formula  method  remark  result
lone gallium atom on a free-standing one-layer 1T-PtSe2 membrane with two Se vacancies, one in each face and as near each other as possible  RPBE on r²SCAN+rVV10 geometries  not checked against measurements; leaving the opening costs more  barrier to pass through the sheet from where it lands 0.86 eV
single N atom on free-standing single-layer 1H-WS2 with a monovacancy in the upper S plane  HSE06-D3(BJ) on r²SCAN+rVV10 geometries  r2SCAN+rVV10 missed the one such barrier measured; a lower path may be missing; the atom probably desorbs more easily than it passes; partly strain, at r2SCAN+rVV10's lattice constant  barrier to pass through the sheet from where it lands (from above) 7.42 eV; barrier to pass through the sheet from where it lands (from below) 2.21 eV
one C atom on free-standing h-BN monolayer with a V4 pore (one N plus three neighbours removed) whose 6 rim atoms each bond one H  r²SCAN+rVV10  r2SCAN+rVV10 missed the one such barrier measured; the atom falls into the opening, which then holds it; a hop in from further out wasn't calculated; leaving the opening costs more  barrier to pass through the sheet from where it lands 0.00 eV
single O atom on free-standing single-layer 1H-MoS2 with a monovacancy in the upper S plane  r²SCAN+rVV10  r2SCAN+rVV10 missed the one such barrier measured; bonds of the sheet break open; the guest pulls one of the sheet's atoms from its place; assumes that the spin changes freely  barrier to pass through the sheet from where it lands (from above) 6.38 eV; barrier to pass through the sheet from where it lands (from below) 2.77 eV
one S atom on free-standing h-BN monolayer with a four-atom pore (one N plus its three neighbours removed) lined by 6 substitutional O  RPBE-D3(0) on r²SCAN+rVV10 geometries  r2SCAN+rVV10 missed the one such barrier measured; a lower path may be missing; the atom probably desorbs more easily than it passes; partly strain, at r2SCAN+rVV10's lattice constant  barrier to pass through the sheet from where it lands 1.30 eV
one F atom on freestanding graphene with an SW defect  RPBE-D3(0) on r²SCAN+rVV10 geometries  r2SCAN+rVV10 missed the one such barrier measured; bonds of the sheet break open; the atom probably desorbs more easily than it passes; partly strain, at r2SCAN+rVV10's lattice constant  barrier to pass through the sheet from where it lands 5.85 eV
one Si atom on suspended monolayer graphene with a mono-F-terminated V6 vacancy (6 terminated rim atoms)  RPBE-D3(0) on r²SCAN+rVV10 geometries  r2SCAN+rVV10 missed the one such barrier measured; a trap on the path costs more to leave; leaving the opening costs more; partly strain, at r2SCAN+rVV10's lattice constant  barrier to pass through the sheet from where it lands 0.53 eV
one Ga atom on free-standing monolayer 1H-WS2 with two neighbouring S vacancies in the upper face  r²SCAN+rVV10  not checked against measurements  barrier to pass through the sheet from where it lands (from above) 3.87 eV; barrier to pass through the sheet from where it lands (from below) 3.47 eV
lone lithium (Li) atom on free-standing pristine monolayer 1H-WSe2, lattice stretched 6% in both in-plane directions  r²SCAN+rVV10  not checked against measurements  barrier to pass through the sheet from where it lands 2.20 eV
one S atom on free-standing pristine monolayer 1H-MoS2  RPBE-D3(0) on r²SCAN+rVV10 geometries  r2SCAN+rVV10 missed the one such barrier measured; bonds of the sheet break open; the guest pulls one of the sheet's atoms from its place; the atom probably desorbs more easily than it passes; changing places with one of the sheet's atoms may be far easier; partly strain, at r2SCAN+rVV10's lattice constant  barrier to pass through the sheet from where it lands 5.35 eV
Nb single atom + V_S(top) in free-standing 1T-SnS2 monolayer  RPBE on r²SCAN+rVV10 geometries  not checked against measurements; may not be converged; a trap on the path costs more to leave; from below, a trap on the path costs more to leave  barrier to pass through the sheet from where it lands (from above) 0.33 eV; barrier to pass through the sheet from where it lands (from below) 1.22 eV
graphene (free-standing) with a divacancy whose 4 rim atoms are N instead of C, plus one Se atom  HSE06-D3(BJ) on r²SCAN+rVV10 geometries  r2SCAN+rVV10 missed the one such barrier measured; the top is no saddle, but the path's highest minimum; only between two bound sites, not for getting free; partly strain, at r2SCAN+rVV10's lattice constant  barrier to pass through the sheet from where it lands 0.00 eV
one V atom on a free-standing trigonal-prismatic (1H) MoSe2 monolayer with two adjacent Se top-bottom pairs missing  rev-vdW-DF2 on r²SCAN+rVV10 geometries  not checked against measurements; leaving the opening costs more  barrier to pass through the sheet from where it lands 0.88 eV; barrier to pass through the sheet from its deepest site 0.69 eV
one Sn atom on a free-standing trigonal-prismatic (1H) WSe2 monolayer with two adjacent Se top-bottom pairs missing  HSE06+rVV10 on r²SCAN+rVV10 geometries  not checked against measurements; leaving the opening costs more  barrier to pass through the sheet from where it lands 1.21 eV; barrier to pass through the sheet from its deepest site 1.33 eV
lone zirconium atom on a free-standing one-layer 1H-WS2 membrane with a top-side S vacancy dimer  rev-vdW-DF2 on r²SCAN+rVV10 geometries  not checked against measurements; from below, a trap on the path costs more to leave  barrier to pass through the sheet from where it lands (from above) 4.74 eV; barrier to pass through the sheet from where it lands (from below) 1.40 eV